1. CaRh4Sb2 (calcium rhodium antimonide) (P42/mnm, no. 136): DFT (r2SCAN) permittivity at 633 nm (ε1) -6.9, permittivity at 633 nm (ε2) 26
2. Sr-Mg-Ir-Ga compound SrMg2IrGa (P4/mmm, no. 123): DFT (r2SCAN) permittivity at 633 nm (ε1) 9.2, permittivity at 633 nm (ε2) 9.6
3. La3MgO (Imm2): r2SCAN+rVV10 permittivity at 633 nm (ε1) -7.6, permittivity at 633 nm (ε2) 17
4. Ca-Ir-In-Ga compound Ca2Ir2InGa3 (Cm, no. 8): DFT (r2SCAN) permittivity at 633 nm (ε1) -7.3, permittivity at 633 nm (ε2) 15
5. RhPt (Pmmn): DFT (r2SCAN) permittivity at 633 nm (ε1) -32, permittivity at 633 nm (ε2) 27
6. Zr-Nb-Mo compound ZrNb2Mo2 (Cmcm, no. 63): DFT (r2SCAN) permittivity at 633 nm (ε1) -4.6, permittivity at 633 nm (ε2) 27
7. SrMg4Ge2 (strontium magnesium germanide) (P42/mnm, no. 136): DFT (r2SCAN) permittivity at 633 nm (ε1) 5.6, permittivity at 633 nm (ε2) 26
8. Ca-Cu-In compound Ca5CuIn4 (P4/mmm, no. 123): DFT (r2SCAN) permittivity at 633 nm (ε1) -7.9, permittivity at 633 nm (ε2) 10